Simulation summary

Compound	Space group	Method	Remark	Formation energy per atom [eV per atom]
Ag2 Ru1 Sc3	No. 123	r2SCAN meta-GGA	-	-0.45
S1 Se3 Sn5 Te1	No. 107	r2SCAN meta-GGA	-	-0.36
CsRbAgSb	Ama2	PET-OMAD-S (machine-learned potential)	-	-0.36
GaAl4Sb3As2	R3m	r2SCAN+SOC	doubtful: it includes the strain energy of another functional's geometry	-0.34
Sb4 Si3	No. 176	DFT-LDA	-	0.41
Cu1 Ir1 Pt4	No. 97	rSCAN	doubtful: it includes the strain energy of another functional's geometry	0.25
Ti2 W1	No. 12	HSE06 hybrid DFT	-	0.07
Al4 Sc1 Ta1	No. 216	PET-MAD-S 1.6 (machine-learned potential)	-	-0.39